First-principles data

[HSE06 on r2SCAN geometries] low-density amorphous InGaZnO4 (5.24 g/cm³), O vacancy holding two H (charge +1; as two H on metals; the missing O was bonded to 2 Ga and 2 Zn; nearest metals Ga at 1.8 Å, Zn at 2.1 Å, Ga at 2.7 Å, Zn at 3.0 Å and Zn at 3.6 Å) (remark: not checked against measurements; a learned potential made the glass; the structure isn't a minimum in HSE06; this form is never the stable one in HSE06): overall ESR hyperfine broadening from In, Ga and H nuclei (standard deviation σ) = 17.9 mT, standard deviation σ of the entire In, Ga and H hyperfine pattern in ESR after removing the nucleus with the largest contribution = 6.2 mT, participation ratio P of the spin distribution (~170-atom cell, whole cell = 1) = 0.028
[r2SCAN+rVV10] coherently strained Rh on Re(0001), 2-layer film: work function = 5.28 eV, d_min between first-ML atoms and substrate Re = 2.64 angstrom, mean Bader charge per first-layer atom = -0.13 e, abs(ms) per atom in the topmost layer, Hirshfeld partitioning = 0.91 μB, top-layer d-band center, εd − EF = -1.71 eV
[transition-state theory on ωB97M-V//r2SCAN+rVV10] amorphous Si3N4 with 4.3 NH2 and 4.3 NH per nm², H2 adsorbed on a full inhibitor layer of benzotriazole (bound by benzotriazole + NH2* → C6H4N3* + NH3; 3.4 per nm²), 1.16 nm² cell (remark: r2SCAN+rVV10 missed its lab check on layers' densities and losses; one patch of a glass that a learned potential made; the slab has a lower form): activation energy for molecular desorption from the Arrhenius equation at 250 °C = 0.08 eV, log10 k_des (k_des in s⁻¹) for desorption of the intact molecule at 150 °C = 12.0, log10 k_des (k_des in s⁻¹) for desorption of the intact molecule at 250 °C = 12.1, log10 k_des (k_des in s⁻¹) for desorption of the intact molecule at 350 °C = 12.2, log10 k_des (k_des in s⁻¹) for desorption of the intact molecule at 450 °C = 12.3
[transition-state theory on r2SCAN+rVV10] Cu/Cu(111), single adatom at an A-type step with alternating Cu and In edge atoms (remark: this method missed its lab check on barriers; the adatom is metastable, as it's lower once it enters or rearranges the surface; the added element's arrangement is assumed; the prefactor is assumed, and may be tenfold off): exchange-mediated step-descent rate per path, 25 °C = 3e+09 s⁻¹, exchange-mediated step-descent rate per path, 100 °C = 1.1e+10 s⁻¹, exchange-mediated step-descent rate per path, 250 °C = 4.9e+10 s⁻¹
[r2SCAN+rVV10] bare (-111) surface of monoclinic ZrO2, N atom (in H6NSi2; bonded to 2 Si, and to Zr of the surface) of reacted trisilylamine (split into SiH3 (on O) and H6NSi2 (on Zr)), coverage 0.75 × 10¹⁴ cm⁻² (remark: other products may be lower): d_min(N–Si) = 1.70 angstrom, largest bond length d(N–Si) = 1.71 angstrom, distance from adsorbate N to the bonded surface Zr atom = 2.18 angstrom, perpendicular height above the outermost heavy atom of the adsorbate-free substrate = 0.9 angstrom
[DFT (r2SCAN)] 180° DW on (31-40) in wurtzite-type AlN, IDB* wall with one kink per 3.5 unit cells, moving by kink propagation, +2% biaxial strain in the basal plane (remark: not checked against measurements): domain wall energy = 246.4 mJ/m², domain-wall migration barrier per unit area = 120.0 mJ/m², polarisation change across the domain wall = 251.0 μC/cm²
[r2SCAN+rVV10] freestanding (01-12)-oriented α-Ga2O3 (corundum structure, R-3c) film 3 cation layers thick, indices defined for lattice constants 5.0, 5.0, 13.4 Å, nothing adsorbed (remark: not checked against measurements): ⟨q_Bader⟩ of cations in cation layer 1 (numbered from the higher-E_vac side) = 1.86 e, ⟨q_Bader⟩ of cations in cation layer 2 (numbered from the higher-E_vac side) = 1.95 e, ⟨q_Bader⟩ of cations in cation layer 3 (numbered from the higher-E_vac side) = 1.92 e
[PBEsol ΔSCF on HSE06 geometries] pseudomorphic Al0.25Ga0.75N on GaN(0001), N atom (bonded to 1 H at 1.00 Å and 3 Ga at 1.95 Å; bonded to the added H; 6.4 Å into the GaN from the interface at the N face (000-1) of GaN) at interstitial H (charge +1; 5.4 Å into the GaN from the interface at the N face (000-1) of GaN) in a stack (remark: atoms' shifts narrowly missed their lab check; one small model of the interface; the alloy is an ordered stand-in): N 1s chemical shift relative to the same atom in the absence of the defect = 1.08 eV, N 1s core-level shift in the initial-state approximation, with respect to the same atom in the absence of the defect = 0.71 eV, screening part of the defect-induced N 1s core-level shift (same atom, with vs. without the defect) = 0.37 eV
[r2SCAN+rVV10] Si(100)-(2×1) surface with every surface dimer terminated by one H per atom, etch step (*Si)2Si(OH)2 + H2O(g) + H2O(g) → (*Si)Si(OH)3 + *SiH + H2O(g) (H2O breaking the Si-Si back bond, with a second H2O as the proton's relay; once the site has reacted with 1 H2O), periodic surface cell, 1.18 nm² in area: length of the newly formed Si-O bond in the product = 1.64 angstrom, length of the newly formed Si-H bond in the product = 1.49 angstrom
[binary-encounter-Bethe (BEB) theory on Hartree-Fock orbitals with an ωB97M-V threshold] gaseous SbCl5, name: antimony pentachloride (remark: not checked against measurements): σ_ion (total, electron impact, 12 eV) = 0.101 Å², σ_ion (total, electron impact, 15 eV) = 1.65 Å², σ_ion (total, electron impact, 20 eV) = 6.13 Å², σ_ion (total, electron impact, 30 eV) = 12.2 Å², σ_ion (total, electron impact, 50 eV) = 17.2 Å², σ_ion (total, electron impact, 70 eV) = 18.1 Å²
[LAK on r2SCAN geometries] amorphous multicomponent oxide with In, Ga and Zn cations in a mole ratio of 2:1:2, In atom (bonded to 5 O at 2.07 to 2.27 Å), quenched sample no. 1, free of defects (remark: such values missed their lab check, which had only other elements; a learned potential made the glass): C_Q(¹¹⁵In) = 205 MHz
[RPBE + defect scattering theory] Al2 La1 (Fd-3m, no. 227), off-center Cl on the Al site (remark: not checked against measurements): specific residual resistivity (dilute limit) = 38.9 μΩ cm per at.%
[B2GP-PLYP-D3(BJ)//ωB97X-D3(BJ)] gas-phase ion-pair formation e⁻ + HfCl4(py) → HfCl3(py)⁺ + Cl⁻ + e⁻, py: pyridine (remark: not checked against measurements): thermochemical threshold at 0 K = 6.84 eV
[HSE06 on r2SCAN geometries] amorphous oxide of In and Zn in the atomic ratio 5:1, O atom (neighbours In at 2.08 Å (which has 4 O), In at 2.12 Å (6 O), Zn at 2.24 Å (5 O), In at 2.25 Å (6 O); 2.97 Å from the defect) at an O vacancy (charge +1; the missing O was bonded to 3 In; nearest metals In at 1.8 Å, In at 2.0 Å, In at 2.2 Å, In at 3.6 Å and In at 3.6 Å) (remark: not checked against measurements; a learned potential made the glass; this form is never the stable one in HSE06): ¹⁷O isotropic hyperfine coupling constant = -23.2 MHz, smallest-magnitude principal value of the ¹⁷O hyperfine tensor = -12.3 MHz, ¹⁷O hyperfine coupling Ayy (intermediate-magnitude principal value) = -12.4 MHz, largest-magnitude principal value of the ¹⁷O hyperfine tensor = -44.8 MHz
[r2SCAN+rVV10] a free-standing (011) film of 8 cation layers cut from polar orthorhombic (Pca21) HfO2, polar axis c, with 5 H2O taken up on each face per 37 Å² cell (remark: not checked against measurements; some molecules are loosely bound and turn easily; sensitive to the arrangement of H; the k-mesh can miss a band edge): IE (positive polar face) = 4.12 eV, ionisation potential at the negatively polarised face = 6.61 eV, EA of the positively polarized surface = 0.85 eV, electron affinity E_vac − EC on the side with negative bound polarization charge = 3.35 eV, computed band gap (counting any surface states) = 3.26 eV
[vdW-DF2] Ta(NMe2)5 adsorbed on bare TiN(100), molecular adsorption, coverage 0.86 nm⁻² (remark: the same calculation in r2SCAN+rVV10 missed its lab check): adsorption energy (negative if bound) = -0.69 eV
[RPBE] niobium trialuminide (I4/mmm, no. 139), off-center F_Al, Al on 2b sites, Al3Ti prototype (D0_22) (remark: not checked against measurements): defect formation energy relative to the lowest-energy F site at the Al-rich limit where a native defect becomes spontaneous = 3.25 eV, defect formation energy relative to the lowest-energy F site at the Nb-rich limit where a native defect becomes spontaneous = 0.00 eV, E_f − E_f,min for F sites at mid-range chemical potentials = 1.34 eV
[r2SCAN + Boltzmann transport with a constant mean free path] yttrium nickel silicide (Y2Ni3Si5) (Ibam, no. 72), r2SCAN cell and atomic positions, with b > a > c (remark: this method missed its lab check): apparent carrier conc. n_Hall at 295 K (from magnitude of avg. RH) = 0.701 ×10²² cm⁻³, Hall mobility at 295 K normalized to a 1 nm mean free path = 3.72 cm² V⁻¹ s⁻¹
[HISS] N_O defect in a-In-Ga-Zn-O with a cation ratio of In:Ga:Zn = 1:3:2 (remark: a learned potential made the glass; not checked against measurements, and a related check on crystals missed; a single hole may be bound too weakly): standard deviation over sites of the effective correlation energy U = 0.84 eV
[RPBE-D3//r2SCAN+rVV10] CH4 adsorbed on the α-quartz SiO2 (0001) surface (9.7 geminal silanols nm⁻²), molecular adsorption, coverage 0.70 nm⁻² (remark: the same calculation in r2SCAN+rVV10 missed its lab check): adsorption energy (negative if bound) = -0.14 eV
[PBEsol on r2SCAN geometries] indium monophosphide (F-43m, no. 216), 1/2[1-10](111) slip, on the shuffle plane, electron density ne = 10×10²⁰ /cm³ (free carriers) (remark: not checked against measurements): unstable SFE with out-of-plane relaxation only = 678 mJ/m²
[detailed balance with unit sticking on rev-vdW-DF2] CH3CH2CH2CH3(ads) on NiSi(111) with Ni/Si termination (remark: this method missed its lab check on binding energies): log10 of the desorption rate constant in s⁻¹ at 200 °C = 11.4, log10 of the desorption rate constant in s⁻¹ at 300 °C = 12.0, log10 of the desorption rate constant in s⁻¹ at 400 °C = 12.4
[harmonic transition-state theory on r2SCAN+rVV10//rev-vdW-DF2] the reaction NH3* → NH2* + H* on Mo(110) precovered with 7.1 F per nm², 1.12 nm² cell (remark: the same calculation in rev-vdW-DF2 missed its lab check on clean surfaces' barriers; the barrier may be too high, as the path starts above the reactants' lowest state; the layer rearranges into a higher form than its reference, and a lower one may exist; any barrier to entering the layer is left out): log10 of the reactive uptake coefficient at 300 °C, excluding site blocking by the layer = -0.5
[TASK on r2SCAN geometries] phosphorus-doped 3C-SiC (F-43m) with [P_C] = 7.6×10²⁰ cm⁻³ (1.56% of that sublattice), periodically doped with neutral impurities, r2SCAN cell parameters from before doping, excluding SOC (remark: not checked against measurements): impurity scattering potential for electrons (rms matrix element times cell volume) at q = 1.44 Å⁻¹ and 0.00 eV from the conduction band edge = 84 eV Å³